- zirconium(IV) sulfide (ZrS₂), free-standing 2D crystal, parallel-stacked bilayer, S on top of Zr: DFT (LDA) electron affinity (EA) 5.7 eV
- ordered Hf₀.₅Zr₀.₅Se₀.₅Te₁.₅ (space group P3m1), SL with (m, n) = (1, 1): DFT-r2SCAN (remark: doubtful: it includes the strain energy of another functional's geometry) formation energy per atom -1.1 eV atom⁻¹
- indium(II) sulfide (InS), free-standing 2D crystal: HSE06@PBE electron affinity (EA) 4.2 eV
- SSeV, free-standing 2D crystal, parallel-stacked bilayer, Se on top of S: revPBE net magnetic moment μ 0.2 μB/atom
- CGe₃Pb₂Si₂ (space group Pmm2): SCAN formation energy per atom 0.4 eV atom⁻¹
- VCrMo2N4 (space group P-3m1), 2 + 2 superlattice: DFT (LDA) (remark: doubtful: it includes the strain energy of another functional's geometry) formation energy per atom -1.0 eV atom⁻¹
- ordered In₀.₅Ga₀.₅S₀.₅Te₀.₅, free-standing 2D crystal: DFT-HSE06 calculated smallest valence-to-conduction band gap at the same k-point 2.357 eV
- CNTaZr (space group P4/mmm): DFT-PBEsol lattice constant a 3.168 Å, unit-cell edge length c 4.529 Å, crystal density 10.90 g/cm3, average nearest-neighbor distance ⟨d_NN⟩ 2.240 Å, mean N–neighbor distance (6 nearest neighbors) 2.248 Å
- S₄SnTi (space group P3m1): SevenNet-l3i5+D3(BJ) (machine-learned potential) formation energy per atom -0.9 eV atom⁻¹
- NbMoS4 (space group P-6m2): PBE+D3(BJ) lattice constant a 3.223 Å, unit-cell edge length c 11.95 Å, crystal density 4.898 g/cm3, average nearest-neighbor distance ⟨d_NN⟩ 2.432 Å, mean S–neighbor distance (3 nearest neighbors) 2.432 Å
- NaLiTaNbO6 (space group R3), 2 + 2 superlattice: MS2 (remark: doubtful: it includes the strain energy of another functional's geometry) formation energy per atom -2.7 eV atom⁻¹
- NaCuIn2I8 (space group P3m1), 2 + 2 superlattice: PBE+D3(BJ) formation energy per atom -0.7 eV atom⁻¹
- bismuth(III) telluride (Bi₂Te₃), free-standing 2D crystal: RPBE+D3 electron affinity (EA) 4.3 eV
- GaLiSSe (space group P2/c), SL with (m, n) = (2, 2): DFT-PBEsol m_e* 0.37 m₀
- MnPtSe₂ (space group Pmma): DFT-PBE net magnetic moment μ 0.8 μB/atom
- gallium(II) selenide (GaSe), free-standing 2D crystal, bilayer, one layer rotated by 180°, Se at the hollow site: revPBE+D3(BJ) bilayer E_bind per unit area 0.479 J m⁻²